Computed values

| formula | case | theory | remark | energy per atom referenced to form 1 in space group R-3m [meV atom⁻¹] |
|---|---|---|---|---|
| rhombohedral graphite (carbon) | starting from the C2/m structure | MACE-MPA-0 (machine-learned potential) | doubtful: it includes the strain energy of another functional's geometry | 0.010 |